Calculated properties

compound, space group, system, theory, remark, result
LaRuGeSi, P21/m, -, r²SCAN, -, V/N 19.7 Å³/atom
Sc2AuTl, P4/mmm, -, HSE, -, electronic density of states near the Fermi level (within about 0.2 eV) 0.485 states/eV per atom; mean carrier speed at the Fermi energy 4.854 10⁵ m/s
C2H12F6N6Ti, C2/m, under biaxial strain of +1.2% in the (001) plane, HSE06+D3, -, unit-cell edge length a 12.98 angstrom; b-axis lattice constant 7.426 angstrom; length of lattice vector c 6.000 angstrom; calculated density 1.792 g/cc; ⟨d_NN⟩ 1.258 angstrom; shortest bond length from Ti to its first coordination sphere 1.872 angstrom
TlAgMnSnI6, R3, -, PBEsol+DMFT, -, largest paramagnetic-state d-shell local moment at long times 4.865 μB; maximum equal-time d-shell moment 4.879 μB
MoNi3Ag4, R3m, same cell size and shape as CoNi3Ag4, GGA-PBEsol, -, electronic density of states near the Fermi level (within about 0.2 eV) 0.930 states/eV per atom; spin polarisation in the vicinity of the Fermi level -28.95 %; maximum local spin moment 0.511 μB
Cd5Hg3Se6Te2, R3m, uniaxial [1-100] strain of +1.5%, vdW-DF-cx, -, computed electronic band gap 0.00 eV
Ca3HfTiMnO9, P3m1, -, r²SCAN, -, ΔH_f -3.22 eV atom⁻¹
FeCoSi, P63/mmc, -, MACE-MPA-0 (machine-learned potential), without LO-TO splitting, highest Γ-point phonon frequency 365 cm⁻¹
Pb2AlBiO6, Fm-3m, -, r²SCAN+rVV10, -, ΔH_f -1.70 eV atom⁻¹
Cu2Ga2S3Te, C2, -, GGA-PBEsol, -, reciprocal of the direction-averaged inverse hole effective mass 0.255 mₑ; shear modulus (VRH average) 33.60 GPa; E_VRH 87.94 GPa; Poisson's ratio (Voigt–Reuss–Hill average) 0.309; polycrystalline longitudinal sound velocity 4.907 km/s
TaMo3Se6Te2, Cm, -1% uniaxial strain along [100], HISS, -, electronic density of states near the Fermi level (within about 0.4 eV) 0.260 states/eV per atom
La4InGa3O12, P-1, -, r²SCAN, -, ΔH_f -2.91 eV atom⁻¹